trigonal Ba2Pt3Zn6 [P31m], point defect Zn_i^0, 33-atom supercell, referenced to the pure elements
functional: PET-OMAD-S (machine-learned potential)
defect formation energy: -0.14 eV

hexagonal URuAl [P-62m], point defect Al_i^0, 27-atom supercell, referenced to the pure elements
functional: r²SCAN
remark: doubtful: it includes the strain energy of another functional's geometry
defect formation energy: 1.69 eV

rhombohedral CdHg2ZnS4 [R3m], point defect V_S^0 (next to 1 Hg and 3 Zn), 32-atom supercell, referenced to the pure elements
functional: PET-OMAD-S+D3(BJ) (machine-learned potential)
defect formation energy: 2.43 eV

SrPtAl2Si [I4mm], neutral Pt-on-Al antisite, 25-atom cell, from the pure elements
functional: PET-OMat-S (machine-learned potential)
defect formation energy: -0.08 eV

BaTa5O8 [P4/m], neutral N interstitial, 28-atom cell, from the pure elements
functional: PBEsol
defect formation energy: -0.64 eV

tetragonal CuAl2Se4 [P-42m], point defect V_Al^0, 28-atom supercell, referenced to the pure elements
functional: HSE06
remark: doubtful: it includes the strain energy of another functional's geometry
defect formation energy: 3.26 eV

tetragonal YSc2AlC [P4/mmm], point defect Al_i^0, 30-atom supercell, referenced to the pure elements
functional: BEEF-vdW
remark: doubtful: it includes the strain energy of another functional's geometry
defect formation energy: 1.04 eV

TlCdAsBr6 [P312], neutral Tl-on-Br antisite, 27-atom cell, from the pure elements
functional: HSE06
remark: doubtful: it includes the strain energy of another functional's geometry
defect formation energy: 1.58 eV

In9Sn2Bi [P4/mmm], neutral In interstitial, 24-atom cell, from the pure elements
functional: PET-OMat-S (machine-learned potential)
defect formation energy: 0.85 eV

monoclinic Cd4SSe3 [C2/m], point defect V_Se^0 (site 1 of 2), 32-atom supercell, referenced to the pure elements
functional: PET-OMAD-S (machine-learned potential)
defect formation energy: 1.70 eV

β-HCoO2, point defect V_H^0, 64-atom supercell, referenced to the pure elements
functional: HSE06
remark: doubtful: it includes the strain energy of another functional's geometry
defect formation energy: 2.95 eV

orthorhombic TiMo3S6Se2 [Pmm2], point defect V_Mo^0 (next to 6 S), 24-atom supercell, referenced to the pure elements
functional: PET-OMAD-S (machine-learned potential)
remark: doubtful: it includes the strain energy of another functional's geometry
defect formation energy: 4.81 eV

tetragonal In2GaAlN4 [P-42m], point defect Al_In^0, 32-atom supercell, referenced to the pure elements
functional: PET-OMat-S (machine-learned potential)
defect formation energy: -2.80 eV

monoclinic B6P3AsSb2 [Cm], point defect As_i^0, 36-atom supercell, referenced to the pure elements
functional: HSE06
remark: doubtful: it includes the strain energy of another functional's geometry
defect formation energy: 6.41 eV

Ru4IrNiAl6 [P4mm], neutral Ru vacancy (site 3 of 4), 48-atom cell, from the pure elements
functional: r2SCAN+SOC
remark: doubtful: it includes the strain energy of another functional's geometry
defect formation energy: 1.55 eV

monoclinic Mg2Cd3Te5 [Cm], point defect V_Mg^0 (site 2 of 2), 30-atom supercell, referenced to the pure elements
functional: vdW-DF3-opt2
remark: doubtful: it includes the strain energy of another functional's geometry
defect formation energy: 3.63 eV

monoclinic K2ZnTe2 [C2/c], point defect V_K^0, 30-atom supercell, referenced to the pure elements
functional: PBEsol
defect formation energy: 2.84 eV

monoclinic Ga5As3Sb2 [Cm], point defect V_Ga^0 (next to 4 As), 30-atom supercell, referenced to the pure elements
functional: r²SCAN
remark: doubtful
defect formation energy: 3.27 eV

tetragonal Mg2FeRh4Ge [P4/mmm], point defect V_Mg^0 (site 2 of 2), 32-atom supercell, referenced to the pure elements
functional: r²SCAN
defect formation energy: 2.64 eV

trigonal In6P2As3Sb [P3m1], point defect V_In^0 (site 2 of 6), 36-atom supercell, referenced to the pure elements
functional: HSE06
remark: doubtful: it includes the strain energy of another functional's geometry
defect formation energy: 2.06 eV

hexagonal Mg14ZnGa [P-6m2], point defect V_Mg^0 (next to 12 Mg), 48-atom supercell, referenced to the pure elements
functional: r²SCAN
remark: doubtful
defect formation energy: 0.73 eV

monoclinic Sc6Cu2O [P21/c], point defect V_O^0, 36-atom supercell, referenced to the pure elements
functional: r²SCAN
defect formation energy: 6.80 eV

trigonal Ti2SnPtS8 [P3m1], point defect V_Ti^0 (site 2 of 2), 36-atom supercell, referenced to the pure elements
functional: PET-MAD-S 1.6 (machine-learned potential)
remark: doubtful: it includes the strain energy of another functional's geometry
defect formation energy: 5.90 eV

Sr3Pt4Zn4 [Immm], neutral Zn vacancy (3-fold site), 33-atom cell, from the pure elements
functional: r²SCAN
defect formation energy: 1.34 eV